Computed values

HSE06 predicts that a (100) slab of tetragonal Co3Ta in I4/mmm (film thickness 3.6 Å) (remark: doubtful) has a WF of 4.00 eV.
r²SCAN+rVV10 predicts that Te substituting for S (site 1 of 3) in Pb2SSe in Pm (1 in 12) has a substitution energy E_sub of 0.61 eV.
HSE06 predicts that a neutral vacancy on the selenium sublattice (VSe) (site 3 of 3) in triclinic Ag2SrSiSSe3 in P1 (vs. pure elements, 32 atoms/cell) has a defect formation enthalpy ΔH_f of 2.09 eV.
PBEsol+DMFT predicts that a (110) slab of tetragonal Zn2Fe in I4/mmm (film thickness 9.1 Å) has a calculated bandgap energy of 0.00 eV.
SOGGA predicts that Ag substituting for Cu in SrAu4CuGa2 in R-3m (1 in 4) has a density of states N(E) averaged over approximately E_F ± 0.4 eV of 0.359 states/eV per atom.
LDA predicts that a (110) slab of cubic CdLi2Sb in Fm-3m (film thickness 7.1 Å) has a specific surface energy of 0.68 J/m^2.
r²SCAN+rVV10 gives the neutral antimony self-interstitial (Sb_i) in rhombohedral Sb4Se3 in R-3m (28-atom cell, Sb-rich growth conditions) (remark: doubtful: it includes the strain energy of another functional's geometry) a defect formation enthalpy ΔH_f of 2.41 eV.
r2SCAN predicts that mercury at the aluminum position (HgAl) in β-Mn-type Al2Mo3C (substituted fraction x = 1/8) has a density of states N(E) averaged over approximately E_F ± 0.4 eV of 0.597 states/eV per atom.
MS0 predicts that tetragonal AlAg2Pd2 in I4/mmm has a calculated bandgap energy of 0.00 eV.
LDA predicts that the (11-20) surface of Zr4C2TeSe in P-6m2 (6.9 Å film) has a WF of 4.10 eV.
WC predicts that triclinic Mo2W9Si16 in P1 (close dopant pair) (remark: doubtful: it includes the strain energy of another functional's geometry) has a pairwise interaction energy ΔE_int (positive = repulsive) of -1.571 eV.
r2SCAN predicts that Pd substituting for Zr in Zr3O in R-3c (1 in 24) has a cell length a of 5.654 angstrom, a c-axis length of 15.50 angstrom, an average bond length at the dopant site (2 nearest neighbors) of 2.706 angstrom and a change in average atomic volume of -0.432 %.
PBEsol gives the neutral selenium self-interstitial (Se_i) in rhombohedral Pd3Se2 in R32 (supercell of 45 atoms) a density of states N(E) averaged over approximately E_F ± 0.4 eV of 0.422 states/eV per atom.
HSE06 predicts that neutral interstitial oxygen (O_i) in monoclinic BaHBr2 in P2/m (supercell of 32 atoms) has a calculated max. energy gap near E_F of 5.768 eV and a calculated energy of the lowest unoccupied state relative to the highest occupied state of 5.768 eV.
r2SCAN predicts that FePSe in P21/c (remark: doubtful: the gap is so narrow that the bands may be inverted) has a directionally averaged hole effective mass (harmonic mean) of 1.074 m_e.
PBEsol predicts that a neutral F vacancy (12-fold site) in Na2ThF6 in P321 (27-atom cell) has a total spin magnetic moment of the cell of 1 μ_B and a largest atomic spin magnetic moment of 0.108 μ_B.